DFT results

| Crystal | Space group | System | Theory | Volume [A^3/atom] |
|---|---|---|---|---|
| LaGdCuO<sub>4</sub> | I4mm | biaxially strained by +1.5% in the (001) plane | MACE-MPA-0 (machine-learned potential) | 14.1 |
| SnSi3 | P3m1 | at 1.5 GPa | DFT-PBEsol | 22.6 |